Calculated properties

1. Sr2BiI in R-3m: vdW-DF-cx directionally averaged hole effective mass (harmonic mean) 0.368 m0
2. CsZnBiF6 in P312: r²SCAN (remark: doubtful: two programs disagree under PBEsol) directionally averaged hole effective mass (harmonic mean) 6.072 m0
3. LiHg2TlSe4 in I-42m: HISS directionally averaged hole effective mass (harmonic mean) 0.259 m0
4. Sr2SF2 in I4/mmm: r²SCAN (remark: doubtful) directionally averaged hole effective mass (harmonic mean) 1.105 m0
5. Cd2HgZnTe4 in P-4m2: r²SCAN directionally averaged hole effective mass (harmonic mean) 0.156 m0
6. CsRb2TcO4 in I-4: HISS (remark: doubtful) directionally averaged hole effective mass (harmonic mean) 7.773 m0
7. Mg2HgZnSeTe3 in Cm: r²SCAN+rVV10+SOC directionally averaged hole effective mass (harmonic mean) 0.207 m0
8. CaAgGaTe3 in Cm: HSE06 (remark: doubtful) directionally averaged hole effective mass (harmonic mean) 0.524 m0
9. Zr2HfS2Se4 in P3m1: r²SCAN+rVV10 directionally averaged hole effective mass (harmonic mean) 0.289 m0
10. Rb2RuO2Cl4 in I4/mmm: TASK directionally averaged hole effective mass (harmonic mean) 3.285 m0
11. BiAsSeTe2 in R-3m: r²SCAN+rVV10 directionally averaged hole effective mass (harmonic mean) 0.204 m0
12. SrCaS2O8 in R-3: PBEsol+D3(BJ) directionally averaged hole effective mass (harmonic mean) 2.666 m0
13. CsZnTlCl4 in I4mm: r²SCAN directionally averaged hole effective mass (harmonic mean) 1.916 m0
14. SrLaZnNbO6 in P1: LDA (remark: doubtful) directionally averaged hole effective mass (harmonic mean) 0.728 m0
15. K3TlBr4 in Pm-3m: PBEsol directionally averaged hole effective mass (harmonic mean) 0.348 m0, polycrystalline shear modulus in the Voigt-Reuss-Hill approximation 7.93 GPa, VRH-averaged elastic modulus E 20.58 GPa, max. Γ phonon freq. (computed cell) 121.1 cm⁻¹, mixing energy relative to KBr and TlBr in the Fm-3m structure -5.084 meV/atom, Poisson's ratio (Voigt–Reuss–Hill average) 0.298
16. LaBiAl2O6 in R3: PBEsol directionally averaged hole effective mass (harmonic mean) 2.022 m0, polycrystalline shear modulus in the Voigt-Reuss-Hill approximation 105.8 GPa, VRH-averaged elastic modulus E 263.4 GPa, elastic modulus C11 340.8 GPa, elastic modulus C12 121.5 GPa